According to PBE, orthorhombic manganese monophosphide(100) surface [Pnma, no. 62] (5.2 Å film) has a mean distance to the closest neighbouring atom of 2.308 Å, a slab thickness d between the centres of the outermost atoms of 4.661 Å and a shortest interatomic distance of 2.304 Å.
At the PBE level, As at the O position (site 3 of 3) in Ge3SiO8 [Cmmm, no. 65] (1 in 16) shows a substitutional energy of 6.4 eV.
At the PBE level, a neutral Se vacancy (6-fold site) in Ni6MnSe8 [Fm-3m] (30-atom cell) shows a mean outward NN displacement Δr around the defect of 0.049 Å and a largest displacement magnitude among host-lattice atoms of 0.076 Å.
At the optB88-vdW level, Ti2Cl3I3 [Pm] shows a largest local spin magnetic moment μ_spin of 0.000 μ_B.
At the PBE+D3(BJ) level, a two-dimensional (2D) nanosheet of MoNbS4 [C2/m, no. 12] (1 layer) shows a work function of 6.0 eV.
At the PBEsol level, rhombohedral nickel monosulfide(11-20) surface (9.4 Å film) (remark: doubtful) shows an average DOS within approximately ±0.2 eV of the Fermi level of 0.467 states/eV per atom.
According to PW91, a neutral S-on-Se antisite defect in a sheet of GeSSe (36-atom cell, from the pure elements) (remark: doubtful: it includes the strain energy of another functional's geometry) has a formation energy of -0.2 eV.
According to r2SCAN, Hf3CN2 [P21/m, no. 11] has a heat of formation of -1.8 eV atom⁻¹.
At the SevenNet-l3i5 (machine-learned potential) level, H at the O position (next to 3 Mg and 1 Zn) in Zn2MgO3 [P3m1, no. 156] (1 in 12) shows a substitutional energy of 4.9 eV.
At the PBE level, GaScO3 [R32, no. 155] (remark: doubtful: it includes the strain energy of another functional's geometry) shows a heat of formation of -2.6 eV atom⁻¹.
According to HSE06, germanium-III(001) surface (9.0 Å film, hydrogen-capped) has a theoretical band gap of 1.9 eV.
At the PBE level, a neutral vacant Ga site in AlGaCu2Se4 [I-4, no. 82] (40-atom cell) shows a theoretical widest gap in the density of states around EF of 0.715 eV and a theoretical E_gap (HOMO-LUMO) of 0.000 eV. In the lab, undoped CuAl0.5Ga0.5Se2 (alloy) shows a band gap of 2.21 eV (single crystal, 10 K, from A exciton series, wavelength-modulated reflectivity).
According to LDA, a two-dimensional (2D) nanosheet of Sn3SSe5 [R3, no. 146] (2 layers) has a harmonic average of the effective mass of holes over crystal directions of 0.354 m₀.
According to PBE, a neutral vacant N site (site 2 of 2) in beta-tin(IV) nitride [P63/m, no. 176] (28-atom cell) (remark: doubtful) has a total spin moment per cell of 0.331 μ_B and a largest local spin magnetic moment μ_spin of 0.052 μ_B.
According to PBEsol, In2Sc3N5 [I4/mmm, no. 139] has a theoretical band gap of 0.5 eV.
According to rigid-ion Morse (force field), GeSiO4(010) surface [Cmmm, no. 65] (15.3 Å film) has an E_surf of 1.9 J/m^2.
According to PBEsol, Fe at the Pd position in SnPd2Li [Fm-3m, no. 225] (1 in 16) (remark: doubtful: it includes the strain energy of another functional's geometry) has a substitutional energy of 1.7 eV.
At the MACE-MPA-0 (machine-learned potential) level, a neutral Al vacancy (6-fold site) in Al2SiO5 [Pnnm] (32-atom cell, from the pure elements) shows a formation energy of 11.9 eV.
According to PBEsol, rhombohedral elemental antimony(0001) surface (7.4 Å film) has a work function of 4.4 eV. In experiments on Sb (rhombohedral, R-3m), the work function is 4.55 eV.
At the PBE+D3 level, a neutral P-on-Al antisite defect (site 3 of 3) in Al3GaP2As2 [Pm, no. 6] (32-atom cell, from the pure elements) (remark: doubtful: it includes the strain energy of another functional's geometry) shows a formation energy of 2.7 eV.
At the LDA level, Mo5W2(100) surface [C2/m, no. 12] (4.7 Å film) shows an average DOS within approximately ±0.2 eV of the Fermi level of 1.123 states/eV per atom.
According to PBE, a neutral C-on-Si antisite in MoSiC2 [P63mc] (32-atom cell) has a mean outward NN displacement Δr around the defect of -0.233 Å and a largest displacement magnitude among host-lattice atoms of 0.302 Å.
According to PBEsol, GeSi4C(010) surface [Imm2, no. 44] (3.6 Å film) has an electron affinity χ of 4.2 eV.
According to PET-MAD-S 1.6 (machine-learned potential), Ge2BiSbTe5 [Cm] has a heat of formation of -0.1 eV atom⁻¹.